r2SCAN run on Tl2Cu2CrSe4 [C2/m, No. 12] finished: Tl 6s orbital occupancy per atom = 1.9, occupied Tl 6s band center relative to the Fermi level = -4.98 eV, Tl 6p orbital occupancy per atom = 1.0, Cu 3d orbital occupancy per atom = 9.7, occupied Cu 3d band center relative to the Fermi level = -2.41 eV, Cr 3d orbital occupancy per atom = 4.7